the magnesium nickel oxide Mg2NiO3 (Immm, #71) was studied in r²SCAN (remark: doubtful), where its mean electron effective mass equals 2.31 electron masses.
Within TASK, Ag2CuSbS4 (I-4, #82) is found to have a mean electron effective mass of 0.14 electron masses.
the barium calcium bismuth oxide Ba3Ca2Bi2O2 (P-4m2, #115) was studied in HSE06, where its mean electron effective mass equals 0.20 electron masses.
Within optB88-vdW, Li2CdSiSe3Te (Cm, #8) is found to have a mean electron effective mass of 0.18 electron masses.